Within rev-vdW-DF2, an ordered monolayer of the thiol C18H38S (R-SH → RS* + H*, R = octadecyl, H* on a surface anion) on unmodified MgO (100) surface (areal density 3.25 nm⁻², 2-molecule supercell) (remark: this kind of calculation missed its lab check; such changes were mostly too negative; protons moved, so the layer isn't quite the equation's product) is found to have a surface-dipole contribution to the work function change on coating (vacuum-level step, no band bending) of 0.57 eV. the reaction CH3* → CH2* + H* on Si-terminated MnP-type RhSi(011) (axes b < a < c) precovered with 8.8 CH3 per nm² (A = 1.58 nm²) was studied in RPBE//rev-vdW-DF2 (remark: the layer rearranges into a lower form than its reference; the layer has a lower arrangement that the search missed; counts from the reactant's rearranged layer; the search may have missed a lower arrangement of the layer), where its reaction barrier measured from the adsorbed reactant equals 0.75 eV. Within r2SCAN+rVV10, the CoAl/Zn0.67Mg0.33O/CoAl stack in short circuit ((0001)-oriented wurtzite film, Al-terminated (001) electrodes) (8 cation planes thick, ordered alloy with zigzag chains of the rarer cation, CsCl-type CoAl strained to fit the film, single domain, planes counted from the interface that the polarization points away from) (remark: not checked against measurements; an interface reacted) is found to have a DOS at the Fermi level in cation layer 1 of 0.0068 per eV per cation, a DOS at the Fermi level in cation layer 2 of 0.0077 per eV per cation, a DOS at the Fermi level in cation layer 3 of 0.011 per eV per cation, a DOS at the Fermi level in cation layer 4 of 0.012 per eV per cation, a DOS at the Fermi level in cation layer 5 of 0.010 per eV per cation and a DOS at the Fermi level in cation layer 6 of 0.0072 per eV per cation. A C atom (in C4H10Al; bonded to 3 H and C; 1.5 Å above the adsorbate-free surface's top heavy atom) of reacted AlEt3 (split into C4H10Al (on O) and C2H5 (on Zn)) on hydroxylated (0001) surface of wurtzite ZnO with 5.6 bridging OH groups per nm² (coverage = 0.92/nm2) was studied in HSE06 ΔSCF on r2SCAN+rVV10 geometries (remark: its lab check passed, but had no case like this; the slab has an unscreened polarization field; the slab's own field lowers the top's lines by roughly 0.2 eV against the substrate's; other products may be lower), where its BE(C 1s) relative to E_vac of the surface prior to adsorption (single-line experimental calibration) equals 288.12 eV. A substitutional Mg impurity at the Zr site (Mg_Zr) in ZrSi2 (space group Cmcm) was studied in DFT-r2SCAN (remark: not checked against measurements), where its solution energy of Mg relative to bulk Mg and bulk Zr equals 2.85 eV. The reaction H* + H* → H2(g) (recombinative desorption) at two bonded surface atoms (In-H and N-H) on otherwise clean InN(11-20) surface (surface supercell of 1.40 nm²) was studied in HSE06-D3(BJ)//r2SCAN+rVV10 (remark: r2SCAN+rVV10 missed its lab check on barriers), where its ΔE‡ equals 2.18 eV and its reverse barrier from the adsorbed products equals 0.81 eV. a bilayer of BiTeCl (Cl-Bi-Te from the bottom) on BiTeCl (Te-Bi-Cl from the bottom) in AbC AbC stacking (site letters run upward through the stack, cations lowercase and anions uppercase) was studied in DFT (LDA) (remark: not checked against measurements), where its interlayer distance between facing atomic planes equals 2.551 Å, its interlayer C-mode frequency (rigid-layer approximation) equals 14.7 cm⁻¹ and its LB mode frequency (rigid-layer approximation) equals 23.4 cm⁻¹. An ordered monolayer of the carboxylic acid C7H5F9O2 (R-COOH → RCOO* + ½ H2, R = 1H,1H,2H,2H-perfluorohexyl) on pristine W(110) (areal density 2.36 nm⁻², 1-molecule supercell) was studied in r2SCAN+rVV10 on rev-vdW-DF2 geometries (remark: this kind of calculation missed its lab check; such changes were mostly too negative; a carboxylate has bent over, and binds through its carbon too), where its ΔΦ equals 0.17 eV. A substitutional Zn atom adjacent to a substitutional Bi atom (Zn_Si–Bi_Si) in c-Si (most favourable atomic arrangement for each defect charge) was studied in DFT-HSE06, where its defect relaxation volume for q = 0 equals 17.1 Å³, its (dE_f/dε_∥)_min over orientations, (001) biaxial strain, tension positive, q = 0 equals -142 meV/%, its largest (most positive or least negative) strain derivative of the formation energy among defect orientations, (001) biaxial tension, q = 0 equals -126 meV/%, its rate of change of the formation energy with uniaxial-stress tensile strain along [110], q = 0, lowest value over orientations equals -96 meV/% and its maximum ∂E_form/∂ε over orientations, uniaxial tension along [110] with lateral relaxation, charge state 0 equals -38 meV/%. Bi on Zr's site in monoclinic ZrO2 (space group P21/c) (net spin 0 μB at charge +1 and 1 μB at charge 0) was studied in DD-r2SCAN (remark: one charge is never the lowest (negative U); such values missed their lab check), where its luminescence band width at 0 K for capture of an electron by the defect with charge +1 equals 0.66 eV. Al on Zr's site next to Y on Zr's site in HfZrO4 (space group Pc) (an ordered alloy, in its lowest form at each charge) was studied in DFT-r2SCAN (remark: the pair may not be bound; not checked against measurements), where its lowest of the three principal elastic dipole components, charge -2, Fermi level pinned to the VBM (positive = lattice dilation) equals -0.5 eV, its intermediate principal value of the force dipole tensor (elastic dipole, positive for dilation of the crystal) in the -2 charge state, E_F at the valence band top equals 2.5 eV and its largest principal value of the elastic dipole tensor in charge state -2 with the Fermi level at the VBM (positive for lattice expansion) equals 15.0 eV. Within DFT-r2SCAN, C on As's site next to Te on As's site in CuAu-I ordered InGaAs2 (space group P-4m2) (In and Ga in alternate (001) planes (the real alloy is mostly random), charge 0) (remark: such values missed their lab check, which had only other elements; one k-point can split like atoms by about 0.3 eV) is found to have an initial-state chemical shift of the indium 3d binding energy for one atom 6.7 Å from the centre of the defect, referenced to the perfect lattice of -0.11 eV.